Computed values

[r²SCAN] NaAlSe2 [I4/mcm, tetragonal], (100)-oriented surface, 7.5 Å thick film: computed VBM–CBM gap = 3.22 eV